Simulation summary

- Cu6 Pt1 Zn2 (C2/m): DFT (r2SCAN) average net Bader charge per Pt atom -0.86 e, average net Bader charge per Cu atom 0.02 e, average net Bader charge per Zn atom 0.38 e
- Nb1 P1 Pd1 (Pnma): DFT (r2SCAN) reflectivity (450 nm) 45 %, reflectivity (550 nm) 49 %, reflectivity (633 nm) 50 %, reflectivity (650 nm) 50 %